{"formula": "Mg₂Cd₂Te₃Se", "sg": "Cmm2, #35", "case": "light: 638, lifetime: 1, gap: HSE06, bands: semilocal", "xc": "a photovoltaic cell's simulation (drift-diffusion, with HSE06's gap and AMSET on r²SCAN's bands)", "PCE under a 638 nm laser [%]": 0.00}
{"formula": "Hf₅Si₃", "sg": "P6₃/mcm, #193", "xc": "r2SCAN meta-GGA", "crystal density [g cm⁻³]": 11.08, "energy above the convex hull of competing phases [meV/atom]": 37, "E_coh [eV atom⁻¹]": 6.56, "DOS at EF [per eV per atom]": 0.36, "experiment": "density 10.83 g/cm³ (Mn5Si3 type)"}
{"formula": "La₃Ni₄Si₄", "sg": "Immm, #71", "xc": "r2SCAN meta-GGA", "modulus of elasticity in shear [GPa]": 42, "Young's modulus [GPa]": 113}
{"formula": "CuMn₂O₅", "sg": "C2/c, #15", "xc": "r²SCAN+U+rVV10", "formation energy from the elements [eV atom⁻¹]": -1.51}
{"formula": "CuScSe₂", "sg": "Pnma, #62", "xc": "r²SCAN+rVV10", "total magnetic moment per atom [μB/atom]": 0.00}
{"formula": "α-MnAs", "xc": "r2SCAN meta-GGA", "modulus of elasticity in shear [GPa]": 45, "Young's modulus [GPa]": 110}
{"formula": "SrPr₂Si₂S₈", "sg": "Cc, #9", "xc": "derived from G0W0@HSE06", "remark": "4f levels left out", "one-shot GW bandgap correction ΔEg on top of HSE06 [eV]": 0.98}
{"formula": "elpasolite Rb₂NaGaF₆", "xc": "r2SCAN meta-GGA", "average volume per atom [Å3/atom]": 14.7}